Computed values

hexagonal CsMgCl3 [P63/mmc] by GGA-PBEsol → mh* (harmonic average over directions) 2.275 m₀
MoLa2SbSe2 [P-4m2], under 2 GPa by GGA-PBE → DOS near EF (about ±0.2 eV) 0.783 states/eV per atom
Sn2SiGe3 [P3m1] by r2SCAN+rVV10 → cell volume per atom 26.1 Å³ per atom
ordered Sn0.75Ge0.25O2 [C2/m], -3% isotropic strain within the (001) plane by PET-OMat-S (machine-learned potential) → strain energy 19.79 meV per atom, mean in-plane normal stress in the tension-positive convention -8.640 GPa